DFT results

| formula | symmetry | method | result |
|---|---|---|---|
| NaLiBa2B12Se2 | C2/m | r²SCAN | density 3.65 g/cm³; energy above competing phases 81 meV/atom; cohesive energy 5.39 eV/atom |
| Al4Sb3As | P63mc | r2SCAN+rVV10 | density 4.14 g/cm³; energy above competing phases 24 meV/atom; cohesive energy 3.61 eV/atom |
| strontium aluminate | Pnma | r²SCAN | density 4.81 g/cm³; energy above competing phases 163 meV/atom; cohesive energy 6.06 eV/atom |
| LiMnSb3O10 | P4_2nm | r2SCAN+U | density 6.05 g/cm³; energy above competing phases 40 meV/atom |
| Cs2Cd6S7 | P4_2nm | r2SCAN+rVV10 | density 4.80 g/cm³; energy above competing phases 21 meV/atom; cohesive energy 3.01 eV/atom |
| Tl4HfSe4 | P-1 | r2SCAN+rVV10 | density 8.44 g/cm³; energy above competing phases -15 meV/atom; cohesive energy 3.83 eV/atom |
| Mn4GaAl5 | C2/m | r²SCAN | density 4.66 g/cm³; energy above competing phases 67 meV/atom; cohesive energy 3.58 eV/atom; states at Fermi level 0.42 per eV per atom |
| Bi3Nb8N6 | P-3 | r²SCAN | density 9.01 g/cm³; energy above competing phases 161 meV/atom; cohesive energy 5.96 eV/atom; states at Fermi level 0.40 per eV per atom |